Simulation summary

According to DD-PBE0 on HSE06 geometries, H in an interstitial position paired with vanadium replacing Si in 4H-carborundum (4H polytype, charge -2, spin 1, on the quasi-cubic site of Si, about Cs symmetry, nucleus: V with 1 H at 1.70 Å and 4 C at 2.05 to 2.10 Å, part of the defect and with the most spin) (remark: not checked against measurements) has an eQV_zz/h (⁵¹V) of 7.64 MHz.